Computed values

| Crystal | Case | Theory | Result |
|---|---|---|---|
| HfO2 (Pbcn, SG 60) with barium at 3.12% of cation sites, charge neutrality being kept by oxygen vacancies at 1.56% of oxygen sites | epitaxially strained to the (001) plane of the polar phase at 0% biaxial strain, in its own lowest-energy orientation, single Hf31BaO63 SQS | r²SCAN+rVV10 | mean Bader charge of Ba 1.55 e; mean Bader charge of Hf 2.73 e; mean Bader charge of O -1.37 e |
| Ba-doped antipolar orthorhombic Pbca ZrO2 with 3.12% Ba on the cation sites and 1.56% charge-compensating O vacancies on the O sites | epitaxially strained to the (001) plane of the polar phase at 0% biaxial strain, in its own lowest-energy orientation, single Zr31BaO63 SQS | r²SCAN+rVV10 | mean Bader charge of Ba 1.54 e; mean Bader charge of Zr 2.69 e; mean Bader charge of O -1.34 e |